Simulation summary

Q: What does HSE06 give for wurtzite-type GaN with zinc substituted on 25% and tin on 25% of the cation sites (fully relaxed, single Ga24Zn12Sn12N48 SQS) (remark: not checked against measurements)?
A: The thickness-mode electromechanical coupling coefficient kt² is 2.7 %.